Calculated properties

Formula	Symmetry	System	Functional	Remark	Result
Co2ScTi (110) surface	Fm-3m, no. 225	6.4 Å thick	DFT (PBEsol)	-	surface energy 1.94 J/m²
Co4P2Zr (001) surface	P4_2/mnm, no. 136	8.7 Å thick	DFT (PBEsol)	-	work function 4.59 eV
ZrTaN3	Pnma	(100) surface, 5.7 Å film	r2SCAN+D3(BJ)-ATM	-	electron affinity 4.15 eV
orthorhombic CV2 (110) surface	-	3.5 Å thick	PET-OMAD-S (machine-learned potential)	-	surface energy 2.83 J/m²
IPdTe	P4_2/mmc, no. 131	Te-site S (S_Te), 1/8 substitution	optB86b-vdW	doubtful: it includes the strain energy of another functional's geometry	substitution energy 0.14 eV
Al3GaIn2Sb6	Pmm2, no. 25	Al-site Zn (Zn_Al) (site 1 of 2), 1/6 substitution	hybrid DFT (HSE06)	-	calculated widest gap near the Fermi level 1.040 eV; calculated gap between filled and empty levels 0.000 eV
SnGeSi5C3	Cm	-	PET-MAD-S 1.6 (machine-learned potential)	-	formation energy 0.25 eV per atom
B2Co2Mg	I4/mmm, no. 139	Mg-site Li (Li_Mg), 1/5 substitution	DFT (PBEsol)	-	density of states within about 0.4 eV of the Fermi level 0.445 states/eV per atom
Fe2InTi (110) surface	P4/mmm, no. 123	8.5 Å thick	DFT-LDA	-	density of states within about 0.2 eV of the Fermi level 1.042 states/eV per atom; spin polarisation near the Fermi level -37.31 %; largest spin moment on one atom 1.539 μB
Ga2Mg3PdY3	P31m, no. 157	Y-site La (La_Y), 1/9 substitution	DFT (r2SCAN)	-	density of states within about 0.4 eV of the Fermi level 0.673 states/eV per atom
HfN2V2W	P4mm, no. 99	-	MACE-MPA-0 (machine-learned potential)	without LO-TO splitting	highest zone-center phonon frequency 613 cm⁻¹
PtS6SnV	Cm, no. 8	neutral vanadium interstitial, 27-site supercell, all Δμ = 0 relative to the elemental phases	rVV10	-	formation energy -1.73 eV
GaNiZn	P4_2/mmc, no. 131	Ni-site Fe (Fe_Ni), Fe doping level: 25%	LAK	-	density of states within about 0.4 eV of the Fermi level 0.383 states/eV per atom
Al2BaGa2Sr	P4mm, no. 99	Ga-site Ge (Ge_Ga) (site 1 of 2), 1/8 substitution	hybrid DFT (HSE06)	-	substitution energy -0.02 eV
CFeY	P4_2/mmc, no. 131	Fe-site Co (Co_Fe), 1/8 substitution	DFT (r2SCAN)	doubtful	density of states within about 0.4 eV of the Fermi level 0.485 states/eV per atom; spin polarisation near the Fermi level -34.60 %; net spin moment of the cell 11.6 μB; largest spin moment on one atom 2.427 μB
Fe6Ni4Pd3Pt	P1, no. 1	-	HSE03	doubtful: it includes the strain energy of another functional's geometry	energy of mixing from Fe3Pt2Ni2 and Fe3Pd2Ni2 in the C2/m structure -8.98 meV/atom
Zr3Ni4SiGe3	Imm2	-	DFT (r2SCAN)	-	volume 14.8 Å³ per atom
F2HLi	P6_3/mmc, no. 194	neutral missing H atom (v_H), supercell of 32 atoms	hybrid DFT (HSE06)	-	mean outward shift of the defect site's first shell of neighbours -0.157 Å; largest shift of a host atom 0.157 Å
sodium aurate (100) surface	Cmcm, no. 63	7.2 Å thick	HISS	-	electron affinity 2.70 eV
CdSbTl	-	(010) film, around 10 angstroms thick, outermost thallium swapped out for mercury	vdW-DF-C09	-	work function 4.32 eV
BrPoSb	P3m1, no. 156	Po-site Ta (Ta_Po), 1/9 substitution	r2SCAN+D3(BJ)	-	net spin moment of the cell 1 μB; largest spin moment on one atom 0.476 μB
Co3Ta4	P6/mmm, no. 191	neutral missing Ta atom (v_Ta) (15-fold site), Co-rich case, periodic cell with 28 atoms	r2SCAN+rVV10	-	formation energy 3.81 eV
GaIn2Mg3	-	(010) film, thickness ≈ 14 Å, indexed as {110} in the underlying tetragonal cell, Pb substituted for the outermost Ga	hybrid DFT (HSE06)	-	work function 3.78 eV
Ag2BaF8Ti	P2/m, no. 10	neutral missing F atom (v_F) (1-fold site), supercell of 36 atoms	r2SCAN+rVV10	-	net spin moment of the cell 1 μB; largest spin moment on one atom 0.432 μB
BaInZn (010) surface	C2/m, no. 12	7.5 Å thick	PET-OMat-S (machine-learned potential)	-	surface energy 0.49 J/m²
HI2K (100) surface	I4/mcm, no. 140	7.9 Å thick	DFT-LDA	-	surface energy 0.21 J/m²
Mo2Se7TeV2	Cm, no. 8	neutral interstitial H (H_i), 24-site supercell, all Δμ = 0 relative to the elemental phases	PET-OMat-S (machine-learned potential)	doubtful: it includes the strain energy of another functional's geometry	formation energy -0.13 eV
CaGeN2SiSr	Pm, no. 6	-	hybrid DFT (HSE06)	-	density of states within about 0.4 eV of the Fermi level 0.157 states/eV per atom
Ag8Pt	I4/mmm, no. 139	-	PET-OMAD-S (machine-learned potential)	-	bulk modulus 127 GPa
GaIr2SiY (100) surface	P4/nmm, no. 129	10.2 Å thick	HSE12s	-	density of states within about 0.2 eV of the Fermi level 0.499 states/eV per atom
Co2MnSn	P4/mmm, no. 123	Sn-site Ge (Ge_Sn), Ge doping level: 25%	hybrid DFT (HSE06)	-	density of states within about 0.4 eV of the Fermi level 0.374 states/eV per atom; spin polarisation near the Fermi level -24.71 %; net spin moment of the cell 25.67 μB; largest spin moment on one atom 3.813 μB
MgV4S8	F-43m	-	HLE16	-	net magnetic moment 0.46 μB per atom